crystal, symmetry, functional, formation energy [eV per atom]
ZrAu₉, C2/m, DFT-r2SCAN, -0.2
PbCdIn₂Br₆, P4mm, r2SCAN+rVV10, -0.8
cubic perovskite RbPbF₃, Pm3̄m, DFT-r2SCAN, -2.6
BaMnF6, Fm-3m, r2SCAN+U, -3.2
Ba₂MnSe₄, Pnma, r2SCAN+rVV10, -1.6
Zr₅AgBi₃, P6₃/mcm, DFT-r2SCAN, -0.4
RbLaTeSe, R3m, r2SCAN+rVV10, -1.9
FePdAu, C2/m, DFT-r2SCAN, -0.1
L11 PtCu, R3̄m, DFT-r2SCAN, -0.2
Sr₂Rh₃Sn, R3̄m, DFT-r2SCAN, -0.5
YCu₂Ge₂, P4/nmm, DFT-r2SCAN, -0.5
Li2Cr2TiS6, C2/m, DFT-r2SCAN, -1.3